Computed values

According to r2SCAN+D3(BJ)-ATM, Cs4Au2PBi (Amm2) has an electron effective mass of 0.50 m_e.